DFT results

gas-phase EI fragmentation pathway RuI2(CO)3 + e⁻ → RuI(CO)3 + I⁺ + 2e⁻ / B2GP-PLYP-D3(BJ)//ωB97X-D3(BJ) (remark: not checked against measurements; includes a large, rough spin-orbit shift) / thermodynamic threshold (T = 0 K) 12.44 eV
InP (space group F-43m) doped with 7.3×10²⁰ cm⁻³ S occupying 3.7% of the P sublattice, periodic impurity array (q = 0), undoped r2SCAN+rVV10 latt. params., w/o SOC / LAK on r²SCAN geometries (remark: not checked against measurements; the Fermi level is uncertain; the sampled k-points may miss some valleys) / EF − E_CBM 0.930 eV
first activated complex formed as HF breaks the Si–N bond of SiH(OH)2–NHSiH3 (a cluster mimicking silicon nitride) in aqueous medium, 3 further explicit waters, etchant at 1 mol/L, associative path; at this point: Si-F forms / B3LYP-D4/C-PCM / distance between the central Si and the leaving N 1.845 Å / modulus of the imaginary frequency ωi 148 cm-1 / interatomic distance r(Si-F) for the developing bond 2.307 Å / ∠(forming bond, bond to LG) 74 deg
Al(NMe2)3 adsorbed on Si(100)-(2×1), with one H on each dimer atom, coverage 0.85 per nm², reacted: AlC6H19N3 (with H from the surface, on Si) / HSE06-D3//r²SCAN+rVV10 (remark: not checked against measurements; counts from the monomer, though the vapour can be largely dimers; other products may be lower) / reaction energy for chemisorption from the gas, with reaction at the surface (negative = exothermic) -1.69 eV
reaction Ir(MeCp)(chd)* + O* → Ir(chd)* + cyclo[C(CH3)(O)CHCHCHCH]* on Ir(211), chd: 1,3-cyclohexadiene / r²SCAN+rVV10//rev-vdW-DF2 (remark: the same calculation in rev-vdW-DF2 missed its lab check; the saddle is only one stage's, and another may be higher; a much lower path may exist; DFT didn't follow the whole path) / activation barrier from reactants adsorbed at infinite separation 4.20 eV
the aqueous cleavage of the B-O bond of B(OH)2-OPO(OH)2 (a cluster model of borophosphosilicate glass) by OH⁻, 3 further explicit waters, etchant at 1 mol/L, associative path / ωB97M-V/SMD//B3LYP-D4 (remark: this method missed its lab check) / relative Gibbs energy of the pre-reactive complex (25 °C, separated reactants as zero) -85.2 kJ mol⁻¹ / ΔG_TS1 relative to the sum of the isolated reactants (B–O bond making, T = 25 °C) -62.4 kJ mol⁻¹ / Gibbs free energy of the first intermediate (adduct) relative to the separated reactants at 25 °C -69.9 kJ mol⁻¹ / relative Gibbs energy of the adduct INT2 (25 °C, separated reactants as zero) -76.2 kJ mol⁻¹ / free energy of the third transition state (B-O bond breaking) with respect to the isolated reactants at 25 °C -61.4 kJ mol⁻¹ / Gibbs free energy of the product complex relative to the separated reactants at 25 °C -98.1 kJ mol⁻¹
Zr(NEtMe)4 adsorbed on α-cristobalite SiO2(101) with 4.9 single silanols per nm², coverage 0.61 per nm², intact / r²SCAN+rVV10 (remark: this method missed its lab check; at best metastable, as a reacted form is lower in r2SCAN+rVV10) / electronic adsorption energy ΔE_ads, exothermic negative -1.15 eV
single Na atom on free-standing ML 1H-WSe2 with a pair of nearest-neighbour vacant Se columns, transition state for permeation through the layer / r²SCAN+rVV10 / vertical distance from the sheet midplane 0.00 Å / QB(Na) 0.81 e / Hirshfeld moment on Na 0.04 μ_B / total magnetisation 1 μ_B / shortest Na-W distance 2.83 Å / sheet deformation energy 0.72 eV
CH2CHCH2* on Ru(0001), 1.02 nm² surface supercell / RPBE//rev-vdW-DF2 / mean formation energy per adsorbate at 6.9 per nm², against CH4(g) and H2(g) 4.25 eV
ordered Hf0.5Zr0.5O2 (Pc, No. 7), interstitial Mn (Mn_i) diffusion, an ordered alloy, path: the lowest for long-range travel along one line, charge 0 / GGA-PBEsol (remark: a change of spin could lower the barrier; a rival form or path lies close; the supercell may bias an open shell's anisotropy; not checked against measurements) / ΔP_min, lowest principal value of the transition-state elastic dipole tensor less the orientational average of the ground-state one (P > 0 for expansion) -0.8 eV / second-largest eigenvalue of the migration dipole tensor P_sad − ⟨Pgs⟩, ground state averaged over its orientations, positive sign for dilation 4.8 eV / largest principal value of the saddle-point elastic dipole tensor relative to the orientationally averaged ground-state dipole tensor (positive for lattice expansion) 13.8 eV
wurtzite AlN (P63mc), Ca on Al's site / HSE (remark: a lower state may be missing; not checked against measurements) / full width at half maximum of the emission band at 300 K for electron capture at charge 0 0.59 eV
single Ru adatom on Cu(111) with Zr in a quarter of its top layer / RPBE (remark: not checked against measurements; the adatom is metastable, as it's lower once it enters or rearranges the surface; the added element's arrangement is assumed) / minimum activation energy for surface diffusion by hopping 0.257 eV / exchange-mechanism migration barrier of the adatom at the surface 0.463 eV
gaseous Ca(O2CH)2⁻, doublet, anion of: bis(formato)calcium / ωB97X-D3(BJ) / energy of zero-point vibrations 1.251 eV
the gas-phase dissociative electron attachment e⁻ + BCl(OH) → BCl + OH⁻ / ωB97M-V//ωB97X-D3(BJ) (remark: not checked against measurements) / thermodynamic threshold (T = 0 K) 2.82 eV
gaseous GaHEt2⁺, doublet, cation of: diethylhydridogallium / ωB97X-D3(BJ) / Ga(center)–H(ligand) distance 1.542 Å / shortest centre–ligand Ga–C bond distance 1.937 Å / longest center-to-ligand Ga–C distance 2.266 Å / C–Ga–C angle 107 deg / θ_min(C–Ga–H) 101 deg / ∠(C–Ga–H)_max 152 deg
bare amorphous Al2O3, MoF6 adsorbed, 1.11 nm² cell / optB88-vdW//r²SCAN+rVV10 (remark: not checked against measurements; one patch of a glass that a learned potential made; the adsorbed molecule has a nearly broken bond) / non-dissociative adsorption energy (negative if bound) -2.32 eV
wet-etch step in which F⁻(aq) cleaves the Si-O bond of SiF3-OB(OH)2 (model cluster for borosilicate glass), plus 3 explicit H2O, etchant conc. 1 M, proceeding associatively / B3LYP-D4/C-PCM (remark: this method missed its lab check) / Gibbs energy change at 25 °C on going from the structure at the foot of the ωB97M-V barrier to the one at its top 32.4 kJ mol⁻¹
Ti5Si3 (pentatitanium trisilicide) (P63/mcm, No. 193), substitutional Sn on the Si site / r²SCAN (remark: not checked against measurements) / E_sol(Sn), μ_Sn = E_bulk(Sn), μ_Si = E_bulk(Si) 1.42 eV
charge-compensated Al-doped tetragonal ZrO2 (P42/nmc) with Al on 12.5% of cation sites and vacancies on 3.12% of O sites, fully relaxed, single Zr28Al4O62 SQS / r²SCAN+rVV10 (remark: the tetragonal cell is distorted, and is tetragonal only on average) / mean qB(Al) 2.58 e / mean qB(Zr) 2.69 e / mean qB(O) -1.38 e
an isolated pair of neutral Hg atoms, lowest electronic state found, head-on collision, by centre-of-mass energy / scalar-relativistic LDA (remark: not checked against measurements) / r_min at 1 eV 2.317 Å / r_min at 3 eV 2.120 Å / r_min at 10 eV 1.865 Å / r_min at 30 eV 1.614 Å / r_min at 100 eV 1.323 Å / r_min at 300 eV 1.061 Å
splitting of the silicon–fluorine bond of Si(SiH3)3–F (a cluster mimicking silicon etched with a halogen) by OH⁻ in water, plus 3 explicit H2O, etchant conc. 1 M, proceeding associatively / ωB97M-V/SMD//B3LYP-D4 (remark: this method missed its lab check) / relative Gibbs energy of the pre-reactive complex (25 °C, separated reactants as zero) 19.3 kJ mol⁻¹ / Gibbs free energy change for forming the intermediate adduct from the separated reactants at 25 °C -17.2 kJ mol⁻¹ / G(TS2) − G(separated reactants) for the Si–F bond-breaking step at 25 °C -8.1 kJ mol⁻¹ / Gibbs free energy of the product complex relative to the separated reactants at 25 °C -34.6 kJ mol⁻¹
O vacancy with added H near the amorphous HfO2/amorphous SiO2 interface, z = 1.2 Å into amorphous HfO2, with z = 0 at interface 1 / HISS (remark: one site in one model; includes a wider rearrangement of the stack; its rebonding leaves an atom further out short of a bond; its depth differs with its charge; not checked against measurements) / H binding energy with EF at the conduction band edge of a-HfO2 (free-atom reference, positive = bound) 3.85 eV
monoclinic (P21/c) HfO2 with Lu on 6.25% of the cation sites and compensating vacancies on 1.56% of the O sites, stress-free, one quasi-random Hf30Lu2O63 cell / HSE06 on r²SCAN+rVV10 geometries (remark: not checked against measurements) / HOMO offset relative to the polar orthorhombic Pca2_1 phase, with levels aligned at the anions 0.02 eV / conduction-band-minimum shift from the polar Pca21 phase's value, anion-aligned 0.22 eV
polar orthorhombic (Pca21) Hf0.5Zr0.5O2 with La on 12.5% of the cation sites and compensating vacancies on 3.12% of the O sites, stress-free, one quasi-random Hf14Zr14La4O62 cell, single domain, axis 1 the long one and 3 along the polarization as counted from fluorite / GGA-PBEsol (remark: not checked against measurements) / piezoelectric modulus e31 -1.07 C/m2 / piezoelectric modulus e32 -1.58 C/m2 / piezoelectric modulus e15 0.07 C/m2 / piezoelectric modulus e24 0.54 C/m2